compound & symmetry & case & method & remark & result \\
\hline
(001)-oriented cubic FeSeS surface & P2$_{1}$3 & 11.0-Å-thick slab & LDA & doubtful: it includes the strain energy of another functional's geometry & specific surface energy 1.41 J m⁻² \\
hexagonal aluminium diboride (AlB$_{2}$) & P6/mmm & (11$\bar{2}$0) surface plane, 4.5-Å-thick slab & vdW-DF3-opt2 & - & density of states within about 0.2 eV of the Fermi energy 0.299 states/eV per atom \\